Simulation summary

PET-OMAD-S (machine-learned potential) run on tetragonal AgCuHgSiSe4 (space group I-4) finished: C44 = 26.09 GPa, ν_VRH = 0.355, aggregate compressional wave velocity VP = 3.717 km/s, aggregate shear-wave velocity VS = 1.763 km/s, Debye temperature from elastic constants = 206.2 K
DFT (LDA) run on monoclinic SrZnSeO5 (space group C2/c) (remark: doubtful: it includes the strain energy of another functional's geometry) finished: ΔEf = -1.80 eV per atom